DFT results

compound; symmetry; case; method; remark; result
β-Si₃N₄(0001) slab capped with 6.0 NH₂/nm² and 6.0 NH/nm²; -; "etch step (*N)2(*NH)SiF + HF(g) → (*N)2SiF2···*NH2 (HF adding across the Si-N back bond (to *NH); biaxially strained by -4%), A_cell = 1.38 nm²"; HSE06-D3(BJ)//r2SCAN+rVV10 with a CCSD(T) cluster correction; not checked against measurements; "binding energy of the reactant to the surface (negative if bound) -0.43 eV; relative energy of the product (separated reactants = 0) 0.39 eV"
Au substituting for Si at the Σ5 (001) twist grain boundary in diamond-cubic Si; -; q = 0, areal solute density of 1 per 1.48 nm²; GGA-PBEsol; not checked against measurements; segregation energy at the most stable site, relative to a substitutional site in bulk Si (negative = favorable segregation) -0.93 eV
InGaZnO₄ (amorphous, low density, 5.24 g/cm³); -; "O atom (bonded to 1 In, 2 Ga and 1 Zn; 3.92 Å from the defect) at an O vacancy holding one H (charge -1; as H on metal; the missing O was bonded to 2 In and 2 Zn; nearest metals In at 1.5 Å, In at 2.1 Å, Zn at 2.5 Å, Zn at 2.6 Å and Ga at 3.9 Å)"; r²SCAN; "not checked against measurements; a learned potential made the glass; metals trap two of the electrons, and in HSE06 such forms are almost never as stable as charge +1; without the cell's charged background, about 0.2 eV higher per unit of positive charge; with the core hole its sign may differ"; "initial-state O 1s core-level binding energy shift relative to the O average in the defect-free film 0.38 eV; initial-state O 1s core-level shift (CLS) from the same atom's binding energy in the pristine structure -0.39 eV"
α-cristobalite SiO₂(101) with 4.9 Q3 silanols (single Si-OH) per nm²; -; "reaction Sn-O-H* + Hf(NMe2)4 → Sn-O-Hf(NMe2)3* + HNMe2 (next cycle's ligand exchange; following O-H* + SnCl4 → O-SnCl3* + HCl and then O-SnCl3* + H2O → O-SnCl2(OH)* + HCl and then O-SnCl2(OH)* + H2O → O-SnCl(OH)2* + HCl and then O-SnCl(OH)2* + H2O → O-Sn(OH)3* + HCl; the grafted Sn is bonded to one O and one OH of the surface), in-plane supercell area 1.63 nm²"; r2SCAN+rVV10; other bonds change too; "d(H–N) at the TS (bond formed) 1.46 angstrom; d(Hf–O) at the TS (bond formed) 2.34 angstrom; TS bond length of the O–H bond that is cleaved 1.12 angstrom; TS bond length of the Hf–N bond that is cleaved 2.16 angstrom; lower limit of the transition-state imaginary frequency 510 cm⁻¹"
Ge(100)-(2×1):H with one H bonded to each Ge of every dimer; -; band of the bend of GeH bonded to three Ge (8 modes per cell) at the reacting site after the step Ge-H* + Hf(NEtMe)4 → Ge-Hf(NEtMe)3* + HNEtMe, 1.3 nm² per periodic cell; r2SCAN+rVV10; the product may have lower forms; "lower end of the band's harmonic frequency range 540 cm⁻¹; harmonic vibrational frequency of the band's highest mode 583 cm⁻¹"
N₂H₄* → NH₂NH* + H* on acac-precovered Rh(111) (1.3 acac/nm²); -; 1.57 nm² cell, acac: acetylacetonate; rev-vdW-DF2; this method missed its lab check on clean surfaces' barriers; "E_TS − E_IS, with the adsorbed reactant as initial state 0.95 eV; reverse E_a relative to isolated adsorbed products 1.17 eV"
a free-standing (111) film of 5 cation layers cut from monoclinic (P21/c) ZrO2; -; with 1 × (O replaced by 2 F) on each face per 49 Å² cell; r2SCAN+rVV10; "the same calculation in HSE06 missed its lab check; the k-mesh can miss a band edge"; ionisation potential from the bulk valence band maximum averaged over the two faces 7.92 eV
hydroxylated monoclinic HfO₂(001) with 7.6×10¹⁴ bridging OH/cm², after adsorbing 1.9×10¹⁴ HCl/cm²; -; reaction HCl(g) → HCl(surface, split or whole), 1.05 nm² slab cell; r2SCAN+rVV10; not checked against measurements; "mean energy change of the reaction on going from zero to this coverage -1.74 eV; mean reaction energy between 0.9 nm⁻² and this coverage -1.80 eV"
Hf₀.₅Zr₀.₅O₂:Ti (Pca2₁, Ti on 6.25% of cation sites); -; uniform switching with polar-spacer interchange, (111) film, ε_biax = +3%, one quasirandom Hf₁₅Zr₁₅Ti₂O₆₄ cell; r2SCAN+rVV10; -; "mean displacement of the anion sublattice relative to the cation sublattice 0.421 angstrom; average effective charge carried by an anion during switching -1.92 e"
F⁻-induced Si–Ge bond scission in the SiGe model cluster SiH(GeH₃)(OH)-GeH₃ in water; -; 3 additional explicit water molecules, 1 M etchant, associative mechanism; ωB97M-V/C-PCM//B3LYP-D4; "this method missed its lab check; ωB97M-V's barriers for Ge and SiGe are far above those from measured etch rates"; "Gibbs free energy of activation ΔG‡ at 25 °C for the greatest climb from the reactants or any previously reached minimum 32.2 kJ/mol; log10 of the pseudo-first-order Eyring rate constant per bond in s⁻¹ at 25 °C and 1 mol/L etchant 7.1"
sphalerite-type Al₀.₈₃Sc₀.₁₇N with Y occupying 8.33% of the cation sublattice; -; zero pressure, one Al₃₆Sc₈Y₄N₄₈ SQS; HSE06 on r2SCAN+rVV10 geometries; this method missed its lab check; calculated energy band gap (counting any defect levels) 4.05 eV
In-Ga-Zn oxide (amorphous, 1:2:1 metal atomic ratio); -; "O atom (neighbours Ga at 1.82 Å (which has 4 O), Ga at 1.89 Å (5 O), In at 2.09 Å (5 O); 2.66 Å from the defect) at an O vacancy (charge 0; the missing O was bonded to 1 In, 2 Ga and 1 Zn; nearest metals Ga at 1.6 Å, In at 1.7 Å, Ga at 2.5 Å, Zn at 2.6 Å and In at 3.8 Å)"; r2SCAN ΔSCF; "not checked against measurements; a learned potential made the glass"; ΔE_B(O 1s) with respect to the pristine-film O average 0.22 eV
C_Si + H near the 4H-SiC/SiO₂ interface (polar faces); -; 0.8 Å deep in 4H-SiC, interface 1, Si-face (0001) 4H-SiC/SiO₂; r²SCAN; "one site in one model; the passivant doesn't stay bonded at the defect; not checked against measurements"; "binding energy with respect to atomic H (positive = exothermic binding), q = 0 → 0 2.70 eV; H binding energy E_b (free-atom reference, positive if bound, E_F at 4H-SiC midgap) 2.70 eV"
Ru(0001) with 8.9 F/nm² on the terrace; -; etch step *RuF3 + *F → RuF4(g) (the Ru is an adatom, and takes F from the terrace), 1.01 nm² slab cell; transition-state theory on rev-vdW-DF2//r2SCAN+rVV10; "not checked against measurements; the path was followed in a higher electronic state; the products lie above the transition state"; "log10 of the first-order rate constant for the step from the initial state, in s⁻¹, at 25 °C 11.7; log10 of the first-order rate constant for the step from the initial state, in s⁻¹, at 250 °C 12.1; log10 of the first-order rate constant for the step from the initial state, in s⁻¹, at 600 °C 12.3"
[MoO(H₂O₂)(O₂)₂(H₂O)] in aqueous solution; -; "roughly pentagonal bipyramidal, singlet, ligand bound by 4 O and 1 OH, protonated at O and coordinated O; ligand, in any protonation state: peroxide"; ωB97M-V/SMD//B3LYP-D4 with no outer waters; -; "lowest Wiberg bond order from Mo to the ligand's O 0.73; highest Wiberg bond order from Mo to the ligand's O 0.74; Wiberg bond order from Mo to the ligand's OH 0.10; Mo–oxo Wiberg bond index 1.89; Wiberg bond index between molybdenum and the aqua ligand 0.34"
V_O with 2 added F near the a-Al₂O₃/a-InGaZnO₄ interface; -; in the amorphous Al₂O₃, 5.1 Å away from interface 2; HISS; "one site in one model; includes a wider rearrangement of the stack; a lower structure may be missing; not checked against measurements"; "energy change on passivation, atoms exchanged with F₂ molecules, Fermi level at midgap of amorphous InGaZnO₄ (negative if exothermic) -4.26 eV; passivation reaction energy (negative if exothermic) from 2 HF, releasing H₂, Fermi level at mid-gap of amorphous InGaZnO₄ 1.82 eV"
bare W(110); -; "reaction [C4H10O3P]H* + Hf(NMe2)4 → [C4H10O3P]Hf(NMe2)3* + HNMe2 (Hf(NMe2)4 = tetrakis(dimethylamido)hafnium) at a full inhibitor layer of butylphosphonic acid (bound by BuPO3H2 → PC4H10O3* + ½ H2; 5.4 per nm²), less one molecule per cell,, 1.48 nm² cell"; r2SCAN+rVV10; "not checked against measurements; a chelated product may be lower; a product has no bond to the surface, and might desorb; other bonds change too; the reference layer relaxed to a lower form"; reaction energy from the separated reactants to the separated products -1.33 eV
amorphous HfO2 on monolayer MoS2; -; "O dangling bond (backed by one Hf) (charge -1; 2.0 Å into the amorphous HfO2 from the interface; nearest its centre are O at 0.0 Å, Hf at 1.9 Å and Hf at 2.1 Å) in a stack"; PBEsol on HSE06+D3(BJ) geometries; "atoms' shifts narrowly missed their lab check; one small model of the interface"; "defect-induced initial-state O 1s CLS of a single atom at 0.0 Å from the centre of the defect -0.71 eV; defect-induced initial-state Hf 4f CLS of a single atom at 1.9 Å from the centre of the defect -0.37 eV; defect-induced initial-state Hf 4f CLS of a single atom at 2.1 Å from the centre of the defect -0.15 eV; change in O 1s binding energy on introducing the defect (initial-state model, single atom, lower in value of 2 kinds of site 2.6 Å from the defect centre) -0.70 eV; defect-induced initial-state O 1s binding-energy shift for one atom 2.6 Å from the defect center (higher-valued of 2 site types at that distance) -0.39 eV; defect-induced O 1s XPS binding energy shift in the initial-state approximation, averaged over 2 atoms located 2.7 Å from the center of the defect -0.22 eV"
N vacancy in the near-interface region of SiO₂ on polar-face GaN; -; 1.3 Å into the GaN from interface 1, the Ga face, (0001), of GaN against SiO2, at a site bonded to 4 Ga, Fermi level at the VBM of GaN, against N2 molecules; HSE; "one site in one model; not checked against measurements"; "ΔH_f (q = -2) 10.35 eV; ΔH_f (q = -3) 14.57 eV"
amorphous In-Ga-Zn oxide (In:Ga:Zn = 2:1:2); -; O atom (bonded to 2 In, 1 Ga and 1 Zn at 1.92 to 2.23 Å), defect-free, quenched sample 3; r²SCAN; "such values missed their lab check; a learned potential made the glass; the sign means little, as η is near 1"; "¹⁷O NMR quadrupolar coupling parameter C_Q -1.86 MHz; η (EFG) 0.98"
Li2PdIn; F-43m; r2SCAN structure; PBEsol + Boltzmann transport with a constant relaxation time; "the same calculation in r2SCAN missed its lab check on Hall coefficients for a constant mean free path; the mean Hall coefficient's sign depends on the scattering that is assumed"; low-field ordinary Hall constant at 295 K (positive if hole-like) 0.633 ×10⁻¹⁰ m³/C
Ta-site Au in amorphous Cu₅₀Ta₅₀; -; mean of the per-site values; r²SCAN; "not checked against measurements; a learned potential made the glass; only 2 sites gave a value; sites were chosen for an easy hop of the host's atom"; "energy gained on bringing a Ta vacancy from far away to a neighbouring site 0.04 eV; E_m into a neighbouring V_Ta 0.52 eV"
clean Cu(111) surface; -; N atom (bonded to 2 C, and to Cu of the surface) of intact adsorbed pyridine, adsorbate coverage of 1.14 per nm²; PBEsol ΔSCF on r2SCAN+rVV10 geometries; its lab check passed, but had no case like this; N 1s core-level binding energy relative to E_F (calibrated against one experimental peak) 399.27 eV
tetragonal Ru₂Al₃; I4/mmm; aluminum-on-ruthenium antisite (AlRu); PBEsol + defect scattering theory; not checked against measurements; isotropic average of the dilute-limit defect resistivity per at.% 43.6 μΩ cm per at.%
F-terminated m-ZrO₂(1̄11) (18.0 F nm⁻²); -; reaction Zr(NH3)2* + 4 F* → Zr vacancy + ZrF4(NH3)2(g) at a top Zr atom (originally bonded to already come out onto the surface, 6.4 Å from its site, and has 6 F), 1.33 nm² cell of a rebuilt version of the surface; RPBE//r2SCAN+rVV10; "not checked against measurements; includes a rearrangement of the surface; the surface has many rebuilt forms, and lower ones may exist; the surface is metastable, as it has a lower form"; desorption energy (E_des) of the etch product 0.84 eV
a shorted capacitor of tetragonal (P4mm) PbTiO3 (001) between Pt(001) electrodes; -; 25 cation planes thick, ending in PbO, fcc Pt strained to fit the film, abrupt single-domain model; LDA on r2SCAN+rVV10 geometries; "the same calculation in r2SCAN+rVV10 missed its lab check; includes any change in the interface's bonding"; electron barrier with polarization pointing away from the electrode minus that with it pointing toward the electrode 0.34 eV
amorphous InZnO_x (In/Zn = 1/2); -; "In atom (with a share of the trapped electrons; neighbours O at 2.09, 2.30 and 2.31 Å; nearest metal Zn at 2.66 Å; 1.48 Å from the defect) at an O vacancy (charge 0; the missing O was bonded to 2 In and 2 Zn; nearest metals In at 1.5 Å, Zn at 1.9 Å, In at 2.6 Å, Zn at 3.0 Å and Zn at 3.0 Å)"; r²SCAN; a learned potential made the glass; change in s-orbital occupation in the atomic sphere relative to the same atom in the defect-free structure 0.20
CuAu-ordered Ga₀.₅Al₀.₅As; P4̄m2; zinc-for-gallium substitution (ZnGa), alloy with an ordered atomic arrangement; HSE; not checked against measurements; "most positive thermodynamically stable charge state 0.00 e; lowest stable charge state -1 e"
Si-terminated IrSi(011) with one Si atom in the surface plane replaced by Ga; -; lattice constants ordered b < a < c; rev-vdW-DF2; -; "height h of Ga above the top atoms of the bare surface 0.18 angstrom; shift of Ga from its lattice site 0.20 angstrom; minimum Ga–Ir interatomic distance 2.51 angstrom; minimum Ga–Si interatomic distance 2.66 angstrom; Bader charge of the gallium atom 0.53 e; Δr_max (host atoms) 0.17 angstrom"
a polycrystalline C11b WSi2 interconnect line with a 1 nm nonconducting liner; -; trench twice as deep as wide, 295 K, diffuse walls, grains as long as the conductor is wide; PBEsol + spin-orbit coupling + a Boltzmann-Landauer line model; "not checked against measurements; some of the line model's inputs missed their lab checks; the grain boundaries' resistance may depend on the cell; the grain boundaries' resistance may not be converged; another form of a grain boundary would change it"; "resistance per length, 8 nm wide trench 39300 Ω/μm; resistance per length, 10 nm wide trench 17700 Ω/μm; resistance per length, 15 nm wide trench 4530 Ω/μm; resistance per length, 20 nm wide trench 1800 Ω/μm; resistance per length, 50 nm wide trench 115 Ω/μm; resistance per length, 12 nm wide trench 9470 Ω/μm"
amorphous In₂O₃; -; "In atom (bonded to 6 O; 3.19 Å from the defect) at interstitial H (charge -1; as a hydroxyl; nearest metals In at 2.7 Å, In at 2.7 Å, In at 2.8 Å, In at 3.0 Å and In at 3.1 Å)"; r²SCAN; "such values missed their lab check, which had only other elements; a learned potential made the glass; it may ionize in a larger cell; metals trap two of the electrons, and in HSE06 such forms are almost never as stable as charge +1"; "¹¹⁵In quadrupolar coupling constant C_Q 189 MHz; η (EFG) 0.36"
wurtzite GaN; -; hydrogen–fluorine complex (Hᵢ–Fᵢ), charge +1, spin 1/2, about C1 symmetry, nucleus: Ga with 4 N at 1.89 to 1.94 Å, 1.89 Å from the atom with the most spin; PBEsol on HSE06 geometries; "a lower, rearranged state exists; the isotropic part lacks core polarization"; "A_iso(⁶⁹Ga) -69.1 MHz; axial hyperfine coupling constant b of ⁶⁹Ga (with A∥ = a + 2b) -2.55 MHz"